According to HSE06 ΔSCF on r2SCAN+rVV10 geometries, an N atom (in a molecule with no bond to the surface; bonded to 2 H and C; accepting an H bond from O, donating an H bond to O) of intact adsorbed BuNH2 on hydroxylated α-cristobalite SiO$_2$(101) (single silanols, 4.9 OH/nm²) (θ = 0.61 nm⁻²) (remark: not checked against measurements) has a core-level N 1s binding-energy shift (relative to N bonded to 2 H and C in gaseous BuNH2) of 0.57 eV.